Simulation summary

- monoclinic Ga₂Al₄N₃As₃ [Cm], -0.8% uniaxial strain along [100]: PET-MAD-S 1.6 (machine-learned potential) E_strained − E_unstrained 0.425 meV/atom, axial stress under uniaxial loading (tensile positive) -0.986 GPa